DFT results

crystal & system & theory & remark & C11 [GPa] & C12 [GPa] & C13 [GPa] & C33 [GPa] & C44 [GPa] \\
\hline
strontium- and zirconium-codoped wurtzite GaN, with 4.17% and 4.17% of cation sites occupied, respectively & zero stress, single Ga44Sr2Zr2N48 SQS, monodomain state & HSE06 & not checked against measurements & 324 & 131 & 104 & 336 & 88 \\